DFT results

According to LAK on r²SCAN geometries, an O atom (bonded to 2 In and 2 Zn at 1.95 to 2.37 Å) in In-Ga-Zn oxide (amorphous, 1:2:1 metal atomic ratio) (defect-free, quenched sample 8) (remark: such values missed their lab check; a learned potential made the glass) has a ¹⁷O quadrupolar coupling constant C_Q of 3.82 MHz. At the r2SCAN meta-GGA level, zirconium carbide (Fm-3m, No. 225) (in tension along [111], other stresses relaxed) shows a volumetric strain at a tensile strain of 1% of 0.6 %, a volumetric strain at a tensile strain of 2.5% of 1.5 %, a volumetric strain at a tensile strain of 5% of 3.1 %, a volumetric strain at a tensile strain of 7.5% of 4.8 %, a volumetric strain at a tensile strain of 10% of 6.5 % and a volumetric strain at a tensile strain of 12.5% of 8.3 %. According to r²SCAN ΔSCF, an In atom (neighbours O at 2.03, 2.03 and 2.10 Å; H at 1.73 Å; nearest metal Zn at 3.25 Å; 1.73 Å from the defect) at an O vacancy holding one H (charge +1; as H on metal; the missing O was bonded to 2 In and 2 Zn; nearest metals Zn at 2.0 Å, In at 2.1 Å, In at 2.1 Å, Ga at 3.7 Å and Ga at 3.7 Å) in In-Ga-Zn oxide (amorphous, 5:1:6 metal atomic ratio) (remark: not checked against measurements; a learned potential made the glass; includes a lasting rearrangement of the glass; without the cell's charged background, about 0.2 eV higher per unit of positive charge) has an In 3d core-level binding energy shift relative to the In average in the defect-free film of -0.01 eV. According to transition-state theory on PBEsol, C_1 on W(211) (remark: the same calculation in r2SCAN+rVV10 missed its lab check on barriers) has a surface-diffusion hop rate per path, lowest-barrier direction, 25 °C of 0.00083 s⁻¹, a surface-diffusion hop rate per path, lowest-barrier direction, 100 °C of 1.3 s⁻¹, a surface-diffusion hop rate per path, lowest-barrier direction, 250 °C of 5900 s⁻¹ and a surface-diffusion hop rate per path, lowest-barrier direction, 400 °C of 610000 s⁻¹. At the DD-PBE0 on HSE06 geometries level, Pd substituting for Ga (PdGa) in β-gallium oxide (charge -1, spin 1, on the Ga site with 6 O at a mean 2.00 Å, about Cs symmetry, nucleus: O with 2 Ga at 1.79 Å and 1 Pd at 2.12 Å, 2.12 Å from the atom with the most spin) shows an a_iso(¹⁷O) of -47.3 MHz, an anisotropic part b of the ¹⁷O hyperfine interaction (A∥ = a_iso + 2b) of -5.93 MHz, a nuclear quadrupole coupling constant of ¹⁷O of 6.62 MHz and an integrated spin magnetization in the atom's Voronoi volume of 0.070 electrons. At the LAK on r²SCAN geometries level, an O atom (bonded to 1 Ga and 3 Zn; 3.75 Å from the defect) at interstitial H (charge -1; as a hydroxyl; nearest metals Zn at 2.4 Å, Ga at 2.4 Å, Zn at 2.4 Å, Zn at 2.6 Å and Ga at 3.2 Å) in amorphous Ga-Zn-O with Ga:Zn = 1:1 (remark: such values missed their lab check; a learned potential made the glass; metals trap two of the electrons; includes a lasting rearrangement of the glass; the sign means little, as η is near 1) shows a ¹⁷O quadrupolar coupling constant C_Q of 1.62 MHz. At the rev-vdW-DF2 level, SiCl4 on Si-terminated C54 TiSi2(111) with preadsorbed CH3CH(CH3)O (3.7 nm⁻²) (1.36 nm² cell) (remark: the surface itself rearranges) shows a Bader charge on the adsorbate (net) of -0.03 e, a change in work function due to adsorption of 0.08 eV and a harmonic ν_max of the adsorbate of 587 cm^-1. At the TASK on r²SCAN geometries level, GaSb:Sn (F-43m, N_Sn = 2.7×10²⁰ cm⁻³, 1.56% of Ga sites) (periodic array of neutral dopants, at the undoped r2SCAN+rVV10 lattice, no spin-orbit coupling) (remark: the same calculation in HSE06 missed its lab check) shows a Burstein–Moss shift of the undoped host at the same electron concentration in the rigid-band approximation of 0.464 eV, a rigid-band electron optical effective mass of the undoped host at equal carrier density of 0.160 mₑ and an unscreened Drude plasma frequency of the pure host with equivalent rigid-band electron doping of 1.54 eV. At the r²SCAN on HSE06 geometries level, Zn at a substitutional site (ZnC) in carbon (Fd-3m, No. 227) (charge -1, spin 1/2, about C3v symmetry, nucleus: C with 4 C at 1.51 to 1.56 Å, 4.15 Å from the atom with the most spin, mean of 3 alike) (remark: in a test radical the isotropic part was over 25% off the all-electron value) shows a ¹³C Fermi contact term a of 4.45 MHz and a ¹³C anisotropic hyperfine parameter b (A∥ = a + 2b) of 2.05 MHz. According to GGA-PBEsol, Si-vacancy-assisted migration of Si-site P in zinc-blende silicon carbide (path: the lowest for long-range travel, charge 0) (remark: a rival form or path lies close; not checked against measurements) has a lowest principal component of the activation elastic dipole tensor, transition state minus the orientation average of the ground state (positive if the crystal expands) of -1.2 eV, an intermediate principal value of the saddle-point elastic dipole tensor relative to the orientation-averaged ground state (positive = expansive) of 14.0 eV and a maximum eigenvalue of the elastic dipole difference P_saddle − ⟨Pgs⟩, with ⟨ ⟩ the average over orientations (positive = expansive) of 24.2 eV. According to ωB97M-V//ωB97X-D3(BJ), the reactant complex of the gas-phase ligand exchange Co(tmeda)Cl2 + SiH2Cl2 → CoH(tmeda)Cl + SiHCl3 (quartet; tmeda: tetramethylethylenediamine) (remark: not checked against measurements) has an enthalpy at 298 K with respect to the infinitely separated reactants of -24.9 kJ/mol. According to optB88-vdW//rev-vdW-DF2, CO adsorbed on (110)-oriented, Al/Co-terminated CoAl after prior adsorption of 5.5 AlCl per nm² (0.91 nm² cell) (remark: the same calculation in rev-vdW-DF2 missed its lab check on clean surfaces) has a binding energy to the surface (negative if bound) of -2.21 eV and a ΔΔE_ads vs. clean surface (positive = weaker binding) of 0.02 eV. According to LAK on r²SCAN geometries, an O atom (bonded to 1 In, 1 Ga and 1 Zn; 2.57 Å from the defect) at interstitial H (charge +1; as a hydroxyl; nearest metals Ga at 2.4 Å, Ga at 2.6 Å, In at 2.6 Å, Zn at 2.8 Å and In at 3.3 Å) in In-Ga-Zn oxide (amorphous, 1:4:1 metal atomic ratio) (remark: such values missed their lab check; a learned potential made the glass; includes a lasting rearrangement of the glass) has a ¹⁷O quadrupolar coupling constant C_Q of -4.07 MHz. At the r2SCAN meta-GGA level, an O atom (bonded to 2 Ga and 2 Zn; 2.88 Å from the defect) at interstitial H (charge -1; as H on metal; nearest metals Ga at 1.6 Å, Ga at 2.6 Å, Ga at 2.7 Å, Ga at 2.8 Å and Zn at 2.9 Å) in amorphous Ga-Zn-O with Ga:Zn = 5:1 (remark: not checked against measurements; a learned potential made the glass; usually not the lowest form at this charge; without the cell's charged background, about 0.2 eV higher per unit of positive charge; with the core hole its sign may differ) shows an O 1s binding energy shift in the initial-state approximation, relative to the O mean in the pristine film of 0.77 eV and an O 1s BE shift (initial state only, same atom, defective minus pristine) of 0.64 eV. According to r²SCAN+rVV10//rev-vdW-DF2, the reaction Mo((CH3)3CN)2Cl2* → Mo((CH3)3CN)2Cl* + Cl* on Mo(110) precovered with 11.4 O per nm² (1.75 nm² cell) (remark: the same calculation in rev-vdW-DF2 missed its lab check on clean surfaces' barriers; the layer has a lower arrangement that the search missed; the barrier may be too high, as the path starts above the reactants' lowest state; the layer rearranges into a higher form than its reference, and a lower one may exist; the clean surface's value is doubtful) has a ΔETS relative to the clean surface (gas-phase reference for both) of 4.41 eV. At the r²SCAN+rVV10 level, a surface Zr atom (bonded to 6 O, and to Cl of the adsorbate; 0.9 Å below the adsorbate-free surface's top heavy atom; one of 2 alike) beside intact adsorbed SiCl4 on bare monoclinic ZrO2(-111) (coverage 0.75 per nm²) (remark: at best metastable, as a reacted form is lower) shows a Zr-O bond length (min) of 2.05 Å, a length of the longest zirconium–oxygen bond of 2.29 Å and a distance from surface Zr to the bonded Cl atom of the adsorbate of 2.68 Å. According to r²SCAN+rVV10, the reaction Zn-O + H2 → Zn-H + H-O of one molecule with one Zn-O bond in amorphous-phase ZnSnO3 (at one 2.07 Å bond picked as typical, with the attacked Zn bonded to 4 O, and the leaving O to 3 Zn and 1 Sn at angles of 80°, 109° and 125° to the bond, before the molecule comes) (remark: a learned potential made the glass) has a Bader effective charge of the Zn being attacked of 1.28 e and a net Bader charge on the departing O of -1.27 e. At the rev-vdW-DF2//r²SCAN+rVV10 level, the reaction Mg(tfac)2* → Mg vacancy + Mg(tfac)2(g) (tfac = trifluoroacetylacetonate) at a top Mg atom (originally bonded to 5 F) on MgF2(110) (1.58 nm² cell) (remark: not checked against measurements; a state may be metastable) shows a ΔE_des of the etch product of 3.64 eV. At the DD-PBE0 on HSE06 geometries level, Li substituting for Ga complexed with Sc substituting for Ga (LiGa–ScGa) in α-gallium nitride (charge -1, spin 1/2, about C1 symmetry, nucleus: Ga with 4 N at 1.93 to 1.95 Å, 1.94 Å from the atom with the most spin, the lower in isotropic coupling's size of 2 such) (remark: the isotropic part lacks core polarization) shows a gallium-69 contact hyperfine constant of -95.1 MHz and a b(⁶⁹Ga) (axial hf term, A∥ = a + 2b) of -0.78 MHz. According to HSE06 on r²SCAN+rVV10 geometries, Eu-substituted polar orthorhombic Hf0.5Zr0.5O2 with Eu on 12.5% of cation sites and 3.12% of the O sites vacant to compensate it (stress-free, one quasi-random Hf14Zr14Eu4O62 cell, uniform polarization reversal with oxygen crossing the cation planes, through Pbcm) (remark: not checked against measurements) has a polarization switching barrier of 188.3 meV per formula unit. At the RPBE level, CuZn (Pm-3m, No. 221) (in shear on (112) along [-1-11], other stresses relaxed) (remark: so low a stress is rough, and there may be a later peak) shows a true shear stress at a shear strain of 1.4% of 0.13 GPa, a true shear stress at a shear strain of 2.4% of 0.23 GPa, a true shear stress at a shear strain of 3% of 0.27 GPa, a true shear stress at a shear strain of 3.5% of 0.30 GPa, a true shear stress at a shear strain of 4.4% of 0.32 GPa and a true shear stress at a shear strain of 4.9% of 0.34 GPa. At the r²SCAN with half a core hole level, an O atom (neighbours Zn at 2.02 Å (which has 5 O), Zn at 2.13 Å (5 O), In at 2.17 Å (5 O), In at 2.19 Å (5 O); 2.45 Å from the defect) at an O vacancy (charge 0; the missing O was bonded to 2 In and 3 Zn; nearest metals Zn at 2.0 Å, In at 2.0 Å, Zn at 2.1 Å, In at 2.2 Å and Zn at 2.5 Å) in amorphous In-Zn-O with In:Zn = 1:2 (1 eV broadening, energy scale calibrated to ZnO's measured peak) (remark: such values missed their lab check; a learned potential made the glass; it may ionize in a larger cell) shows a leading-edge position of the O K-edge XAS at σ_abs = 0.25 Mb of 531.00 eV, a spectral centroid Ec of the oxygen K-edge absorption in the range 528 to 548 eV of 538.49 eV, a location of the 1st of 2 maxima in the O K-edge absorption cross-section of 533.2 eV and a hν at the 2nd of 2 O K-edge absorption maxima of 541.0 eV. At the r2SCAN meta-GGA level, an O atom (neighbours Zn at 1.95 Å (which has 4 O), Zn at 1.98 Å (3 O), Ga at 2.00 Å (4 O), Zn at 2.10 Å (4 O); 2.28 Å from the defect) at an O vacancy (charge 0; the missing O was bonded to 2 Ga and 2 Zn; nearest metals Ga at 1.5 Å, Zn at 1.5 Å, Ga at 1.9 Å, Zn at 2.9 Å and Ga at 3.5 Å) in amorphous Ga-Zn-O with Ga:Zn = 1:2 (remark: not checked against measurements; a learned potential made the glass; with the core hole its sign may differ) shows an O 1s binding energy shift in the initial-state approximation, relative to the O mean in the pristine film of -0.21 eV and an O 1s BE shift (initial state only, same atom, defective minus pristine) of 0.18 eV. According to r2SCAN meta-GGA, an In atom (bonded to 5 O; 3.27 Å from the defect) at interstitial H (charge -1; as H on metal; nearest metals Ga at 1.7 Å, Ga at 2.0 Å, In at 3.1 Å, In at 3.1 Å and In at 3.3 Å) in amorphous In-Ga-O with In:Ga = 1:1 (remark: not checked against measurements; a learned potential made the glass; usually not the lowest form at this charge; without the cell's charged background, about 0.2 eV higher per unit of positive charge; with the core hole its sign may differ) has an In 1s binding energy shift in the initial-state approximation, relative to the In mean in the pristine film of 0.23 eV and an In 1s BE shift (initial state only, same atom, defective minus pristine) of -0.04 eV.